Compound; Symmetry; Functional; Remark; Static relative permittivity
ordered MgSbS2Br0.5Cl0.5; Cm; r2SCAN+D4; -; 19.8
NaAsS2; R-3m; PBEsol; doubtful; 123.1